| formula | symmetry | case | theory | remark | result |
|---|---|---|---|---|---|
| monoclinic HfO$_2$ | #14 | point defect $\mathrm{Te_{O}}$, on O bonded to 4 Hf at 2.20 Å on average, magnetization 1 μB per cell at charge +5 and 0 μB per cell at charge +4, not the lowest-energy form at charge +4 | HISS | it has rearranged away from the named sites; one charge is never the lowest (negative U); an unsure charge correction | ΔQ (+5/+4) 3.45 amu^½ Å; max. atomic displacement, +5/+4 0.28 Å |
| β-Si$_3$N$_4$ | - | point defect $\mathrm{P_{Si}}$, net spin moment: 0 μB for charge +1, 1 μB for charge 0 | DFT (r2SCAN) | one charge is never the lowest (negative U) | ΔQ (+1/0) 2.03 amu^½ Å; max. atomic displacement, +1/0 0.24 Å |
| diamond cubic Si | Fd-3m | Al on Si's site next to Au on Si's site, net spin 1 μB at charge -1 and 0 μB at charge -2 | HISS | - | ΔQ (-1/-2) 2.26 amu^½ Å; max. atomic displacement, -1/-2 0.12 Å |
| 4H-SiC | - | point defect $\mathrm{Ir_{i}}$, overall spin moment 1 μB when the defect charge is +2, 0 μB when it is +1, metastable arrangement when it is +2 | hybrid DFT (HSE06) | one charge is never the lowest (negative U) | ΔQ (+2/+1) 1.67 amu^½ Å; max. atomic displacement, +2/+1 0.10 Å |
| alpha-quartz SiO2 | P3221 | interstitial Pt, net spin 0 μB at charge 0 and 1 μB at charge -1 | DFT (r2SCAN) | one charge is never the lowest (negative U) | ΔQ (0/-1) 10.26 amu^½ Å; max. atomic displacement, 0/-1 0.61 Å |